Computed values

## Ti₂WCo₃Al₂Ge (Pm)
optB88-vdW results
remark: doubtful: it includes the strain energy of another functional's geometry
energy of mixing from Ti2WCo3Ge3 and Ti2WCo3Al3 in the Amm2 structure: -8.684 meV/atom